Simulation summary

r2SCAN gives Rh2Si [Pnma] (Co2Si-type structure, axes b < a < c, in shear on (010) along [001], other stresses relaxed) a ΔV/V_0 at shear strain γ = 1.4% of 0.0 %, a ΔV/V_0 at shear strain γ = 3.5% of 0.1 %, a ΔV/V_0 at shear strain γ = 7% of 0.4 %, a ΔV/V_0 at shear strain γ = 10.5% of 1.0 %, a ΔV/V_0 at shear strain γ = 12.2% of 1.4 % and a ΔV/V_0 at shear strain γ = 14% of 1.9 %.
r2SCAN predicts that CoAl [Pm-3m] (under (123)[11-1] shear, all other stress components relaxed) (remark: run without spin, though a magnetic state lies lower at the highest stress) has a ΔV/V_0 at shear strain γ = 1.4% of 0.0 %, a ΔV/V_0 at shear strain γ = 3.5% of 0.1 %, a ΔV/V_0 at shear strain γ = 7% of 0.3 %, a ΔV/V_0 at shear strain γ = 10.5% of 0.7 %, a ΔV/V_0 at shear strain γ = 14% of 1.2 % and a ΔV/V_0 at shear strain γ = 17.5% of 1.9 %.
r2SCAN gives CoSi₂ [Fm-3m] (CaF2-type, under pure shear stress on (111) along [1-10]) (remark: past the first instability in r2SCAN) a ΔV/V_0 at shear strain γ = 35% of -0.2 %, a ΔV/V_0 at shear strain γ = 36.8% of -0.3 %, a ΔV/V_0 at shear strain γ = 38.5% of -0.4 % and a ΔV/V_0 at shear strain γ = 42% of -4.8 %.
r2SCAN predicts that NbN [Fm-3m] (under a constant hydrostatic pressure of 8 GPa, in shear on (110) along [1-10], other stresses relaxed, stress and strain counted from the hydrostatic state) (remark: in r2SCAN the structure is unstable, or nearly so, even before it's strained) has a ΔV/V_0 at shear strain γ = 19.2% of 4.9 % and a ΔV/V_0 at shear strain γ = 21% of 5.1 %.
r2SCAN predicts that Ni₂Si [Pnma] (Co₂Si-type phase, lattice parameters b < a < c, shear deformation in the (010)[001] system with relaxation of the other stresses) has a ΔV/V_0 at shear strain γ = 1.4% of 0.0 %, a ΔV/V_0 at shear strain γ = 3.5% of 0.1 %, a ΔV/V_0 at shear strain γ = 7% of 0.2 %, a ΔV/V_0 at shear strain γ = 10.5% of 0.6 %, a ΔV/V_0 at shear strain γ = 14% of 0.8 % and a ΔV/V_0 at shear strain γ = 17.5% of 1.0 %.
r2SCAN predicts that ZrAl₃ [I4/mmm] (D0₂₃, shear on the (001) plane in the [010] direction, remaining stress components relaxed to zero) has a ΔV/V_0 at shear strain γ = 1.4% of 0.0 %, a ΔV/V_0 at shear strain γ = 3.5% of 0.1 %, a ΔV/V_0 at shear strain γ = 7% of 0.5 %, a ΔV/V_0 at shear strain γ = 10.5% of 1.0 %, a ΔV/V_0 at shear strain γ = 14% of 1.8 % and a ΔV/V_0 at shear strain γ = 17.5% of 2.7 %.
r2SCAN predicts that an ordered alloy with Mg substituting for 1 of 16 Ru atoms in Ru [P6₃/mmc] (P-6m2 Ru₁₅Mg cell, zero net charge, [0001] tensile loading, transverse and shear stresses relaxed) (remark: run without spin, though a magnetic state lies lower at the highest stress) has a volume change at 1% tensile strain of 0.5 %, a volume change at 2.5% tensile strain of 1.3 %, a volume change at 5% tensile strain of 2.8 %, a volume change at 7.5% tensile strain of 4.3 %, a volume change at 10% tensile strain of 5.8 % and a volume change at 12.5% tensile strain of 7.2 %.
r2SCAN gives Ti₂AlC [P6₃/mmc] (MAX phase, (10-10)[-12-10] shear, other stresses relaxed) a ΔV/V_0 at shear strain γ = 1.4% of 0.0 %, a ΔV/V_0 at shear strain γ = 3.5% of 0.0 %, a ΔV/V_0 at shear strain γ = 7% of 0.2 %, a ΔV/V_0 at shear strain γ = 10.5% of 0.3 %, a ΔV/V_0 at shear strain γ = 14% of 0.5 % and a ΔV/V_0 at shear strain γ = 17.5% of 0.7 %.